Computed values

1. Si (elemental silicon) in Fd-3m, ordered substitutional alloy with Sn occupying 1/32 of the Si sites, cell formula Si31Sn, SG I-43m, charge 0, tensile axis [111], other σ_ij = 0: DFT-PBEsol true stress at 1% tensile strain 1.70 GPa, true stress at 2.5% tensile strain 4.17 GPa, true stress at 5% tensile strain 8.08 GPa, true stress at 7.5% tensile strain 11.6 GPa, true stress at 10% tensile strain 14.7 GPa, true stress at 12.5% tensile strain 17.2 GPa